First-principles data

Crystal; Space group; Method; Field gradient Vzz (Sr) [×10²¹ V/m²]; Field gradient's asymmetry (Sr); Quadrupole coupling size (Sr) [MHz]; Highest NQR line (Sr) [MHz]; Field gradient Vzz (In) [×10²¹ V/m²]; Field gradient's asymmetry (In)
hexagonal SrIn2; No. 194; r²SCAN; 0.58; 0.00; 4.28; 0.714; 4.97; 0.00